* amorphous-phase InGaZnO₄, In atom (bonded to 5 O at 2.07 to 2.22 Å), quenched structure 4, no defects: r²SCAN with semicore states (remark: such values missed their lab check, which had only other elements; a learned potential made the glass; the sign means little, as η is near 1) ¹¹⁵In NQCC (C_Q) 279 MHz